First-principles data

Q: What does r²SCAN give for ZnTe (F-43m) with Cu on 3.12% of the Zn sites (5.6×10²⁰ cm⁻³) (periodic array of neutral dopants, at the undoped r2SCAN+rVV10 lattice, no spin-orbit coupling) (remark: not checked against measurements)?
A: The mean energy of the Cu d level in the valence band (above the valence band edge) is -0.42 eV, the bottom of the Cu d level in the valence band (above the valence band edge) is -0.64 eV, the top of the Cu d level in the valence band (above the valence band edge) is -0.22 eV, the filling of the Cu d level in the valence band is 100 % and the share on Cu of the Cu d level in the valence band is 31 %.